[sX-LDA] Zn₈Te₃Se₅ (Cm) (remark: doubtful: it includes the strain energy of another functional's geometry): energy of mixing from ZnTe and ZnSe in the R-3m structure = 9.342 meV/atom